Computed values

* YbMgPd (space group Pnma, no. 62): r2SCAN reflectance at 450 nm 61 %, reflectance at 550 nm 67 %, reflectance at 633 nm 67 %, reflectance at 650 nm 68 %
* FeNiIrZn (space group I-4m2): r2SCAN reflectance at 450 nm 63 %, reflectance at 550 nm 60 %, reflectance at 633 nm 57 %, reflectance at 650 nm 56 %
* Ir2AuB2 (space group I4/mmm, no. 139): r2SCAN reflectance at 450 nm 58 %, reflectance at 550 nm 61 %, reflectance at 633 nm 63 %, reflectance at 650 nm 63 %
* BaAuGa (space group P213, no. 198): r2SCAN reflectance at 450 nm 50 %, reflectance at 550 nm 47 %, reflectance at 633 nm 50 %, reflectance at 650 nm 51 %
* LaAg6Zn2 (space group P4/mmm, no. 123): r2SCAN reflectance at 450 nm 71 %, reflectance at 550 nm 74 %, reflectance at 633 nm 78 %, reflectance at 650 nm 79 %
* Ni7GeSi2 (space group I4/mmm, no. 139): r2SCAN reflectance at 450 nm 51 %, reflectance at 550 nm 58 %, reflectance at 633 nm 64 %, reflectance at 650 nm 65 %
* La5Si3O (space group P63/mcm, no. 193): r2SCAN reflectance at 450 nm 46 %, reflectance at 550 nm 44 %, reflectance at 633 nm 40 %, reflectance at 650 nm 39 %
* Sc2Mg2Rh (space group I4/mmm, no. 139): r2SCAN reflectance at 450 nm 51 %, reflectance at 550 nm 55 %, reflectance at 633 nm 60 %, reflectance at 650 nm 61 %
* Ti6C5F (space group C2/m, no. 12): r2SCAN reflectance at 450 nm 42 %, reflectance at 550 nm 37 %, reflectance at 633 nm 38 %, reflectance at 650 nm 38 %
* Ca2NiZn2 (space group C2/m, no. 12): r2SCAN reflectance at 450 nm 62 %, reflectance at 550 nm 61 %, reflectance at 633 nm 62 %, reflectance at 650 nm 62 %
* ErOs2Si2 (space group I4/mmm, no. 139): r2SCAN reflectance at 450 nm 36 %, reflectance at 550 nm 37 %, reflectance at 633 nm 41 %, reflectance at 650 nm 45 %
* Ag3Hf3S8 (space group R-3m, no. 166): r2SCAN reflectance at 450 nm 34 %, reflectance at 550 nm 28 %, reflectance at 633 nm 26 %, reflectance at 650 nm 26 %
* CaPd2Sn2 (space group C2/m, no. 12): r2SCAN reflectance at 450 nm 40 %, reflectance at 550 nm 58 %, reflectance at 633 nm 59 %, reflectance at 650 nm 59 %
* Al (space group I4/mmm, no. 139): r2SCAN reflectance at 450 nm 94 %, reflectance at 550 nm 94 %, reflectance at 633 nm 94 %, reflectance at 650 nm 94 %
* Ba4GaNb3O12 (space group Im-3m, no. 229): r2SCAN reflectance at 450 nm 13 %, reflectance at 550 nm 10 %, reflectance at 633 nm 6 %, reflectance at 650 nm 5 %
* Ca2NbPt4Ge3 (space group P-4m2): r2SCAN reflectance at 450 nm 52 %, reflectance at 550 nm 47 %, reflectance at 633 nm 47 %, reflectance at 650 nm 47 %
* Zr3GaO (space group Cmcm, no. 63): r2SCAN reflectance at 450 nm 48 %, reflectance at 550 nm 50 %, reflectance at 633 nm 47 %, reflectance at 650 nm 47 %
* PaCo2Ir (space group P4/mmm): r2SCAN reflectance at 450 nm 53 %, reflectance at 550 nm 54 %, reflectance at 633 nm 50 %, reflectance at 650 nm 50 %
* ZrAuAl2 (space group Cmcm): r2SCAN reflectance at 450 nm 50 %, reflectance at 550 nm 50 %, reflectance at 633 nm 53 %, reflectance at 650 nm 53 %
* YNbAl (space group P4/nmm): r2SCAN reflectance at 450 nm 48 %, reflectance at 550 nm 50 %, reflectance at 633 nm 51 %, reflectance at 650 nm 51 %
* Y3Rh2Pd (space group P4/mmm, no. 123): r2SCAN reflectance at 450 nm 35 %, reflectance at 550 nm 45 %, reflectance at 633 nm 57 %, reflectance at 650 nm 58 %
* TmZn3 (space group Pnma, no. 62): r2SCAN reflectance at 450 nm 56 %, reflectance at 550 nm 55 %, reflectance at 633 nm 58 %, reflectance at 650 nm 59 %
* MgZr2Cu2 (space group P4/mbm): r2SCAN reflectance at 450 nm 53 %, reflectance at 550 nm 54 %, reflectance at 633 nm 58 %, reflectance at 650 nm 58 %
* AgHf2S4 (space group Fd-3m): r2SCAN reflectance at 450 nm 35 %, reflectance at 550 nm 25 %, reflectance at 633 nm 19 %, reflectance at 650 nm 18 %